Computed values

Compound; Symmetry; System; Functional; Remark; Result
Li2Be2PBi; P4mm, #99; -; HSE06 hybrid DFT; -; E_f -0.31 eV/atom
AlVO4; F-43m, #216; -; DFT (PBEsol); -; "modulus of rigidity (Hill average) 22.98 GPa; aggregate Young's modulus Y (VRH) 64.01 GPa; elastic stiffness coefficient c11 118.2 GPa; elastic stiffness coefficient c12 89.71 GPa; elastic stiffness coefficient c44 31.70 GPa"
KIn3Br4; Cmmm, #65; -; MACE-MPA-0 (machine-learned potential); -; E_f -1.07 eV/atom
RbHgAlF6; P312, #149; -; DFT (PBEsol); -; static dielectric constant κ 6.8
Ti2AgAl3; Cmmm, #65; (010) biaxial strain, ε = -1.5%; DFT (PBEsol); without LO-TO splitting; highest-frequency Γ mode without LO–TO splitting 360 cm⁻¹
Ru5PdSi4; P4/mmm, #123; in the Ru5GeSi4 lattice; r2SCAN meta-GGA; -; average DOS within approximately ±0.2 eV of the Fermi level 0.628 states/eV per atom
BaAg2O2; I4_1/amd, #141; -; r2SCAN meta-GGA; -; "lowest ω_opt(Γ) (< 0 if imaginary) 33.71 cm⁻¹; mean κ_lat (T = 300 K) 1.458 W/mK; κ_L perpendicular to c at 300 K 1.464 W/mK; κ_L,c(300 K) 1.445 W/mK; Tr(κ_L)/3 at 300 K with zero isotopic mass variance 1.460 W/mK"
HfSnO; P3m1, #156; -; r2SCAN meta-GGA; -; lowest ω_opt(Γ) (< 0 if imaginary) 65.10 cm⁻¹